With one-shot HSE06 on r2SCAN+rVV10 orbitals and geometries, we obtain for a free-standing (010) film of 2 cation layers cut from polar orthorhombic (Pca21) Hf0.5Zr0.5O2 (polar axis c, Hf and Zr in alternate planes, with 2 H2O taken up on each face per 27 Å² cell) (remark: not checked against measurements; sensitive to the arrangement of H; the k-mesh can miss a band edge) an electron affinity (from the bulk band edge, mean of both faces) of 1.97 eV.
With transition-state theory with Eckart tunneling on PW6B95-D3(BJ)//ωB97X-D3(BJ), we obtain for the homogeneous gas reaction in which SiCl<sub>4</sub> and AlH<sub>3</sub> swap ligands to yield SiHCl<sub>3</sub> and AlH<sub>2</sub>Cl (remark: not checked against measurements) a log10 of the rate constant in cm³ molecule⁻¹ s⁻¹ (100 °C, high-pressure limit) of -13.6, a log10 of the rate constant in cm³ molecule⁻¹ s⁻¹ (200 °C, high-pressure limit) of -13.5, a log10 of the rate constant in cm³ molecule⁻¹ s⁻¹ (300 °C, high-pressure limit) of -13.4 and a log10 of the rate constant in cm³ molecule⁻¹ s⁻¹ (400 °C, high-pressure limit) of -13.4.